Calculated properties

| crystal | case | functional | remark | transition level above valence band of 4H-SiC (+2/0) [eV] |
|---|---|---|---|---|
| an O vacancy near the interface of SiO2 on the polar faces of 4H-SiC | 2.5 Å into the amorphous SiO2 from interface 2, the C face, (000-1), of 4H-SiC against SiO2, at a site bonded to 2 Si | HISS | one site in one model; the same calculation in HSE06 missed its lab check | 0.74 |